DFT results

r2SCAN gives C substituting for O (3-fold site) in PdAgO3 [Cmmm] (1 in 18) a substitution energy of 3.63 eV.

HISS gives a (100) film of Ni5Ge (about 11 Å thick) a total magnetic moment per atom of 0.58 μB per atom.

HSE06 predicts that substitutional Te on the Ta site in Ba2LaTaO6 [R-3] (1 in 4) (remark: doubtful: a hybrid seldom loses a moment, so this one has probably kept a false state from its start) has a calculated largest spacing between adjacent energy levels near the Fermi level of 3.030 eV, a calculated ε(lowest unoccupied) − ε(highest occupied) of 0.000 eV, a total spin moment per cell of 0.000 μB and a largest on-site spin moment of 0.000 μB.

r2SCAN gives Ba3Ag3AlCd2Ge6 [F222] an electronic density of states near the Fermi level (within about 0.4 eV) of 0.252 states/eV per atom and an enthalpy of mixing ΔH_mix from the I-4m2 end members BaAgAlGe2 and BaAgCdGe2 of -8.641 meV atom⁻¹.

r2SCAN predicts that RhCo3Ir5 [Imm2] has a total magnetic moment per atom of 0.66 μB per atom.

PBEsol gives WNiIrCo [Ama2] an electronic density of states near the Fermi level (within about 0.4 eV) of 0.877 states/eV per atom, a spin polarization near the Fermi level of -8.79 %, a largest on-site spin moment of 0.326 μB and an enthalpy of mixing ΔH_mix from the Ama2 end members WIr2Co and WNi2Co of 21.37 meV atom⁻¹.

PBEsol gives a neutral Hf-on-Nb antisite defect (site 1 of 3) in Hf2Ti3Nb3C4 [P3m1] (48-atom cell) an electronic density of states near the Fermi level (within about 0.4 eV) of 0.652 states/eV per atom.

HSE06 predicts that the (110) surface plane of Ni5As [C2/m] (4.1 Å film) has a calculated E_g of 0.00 eV.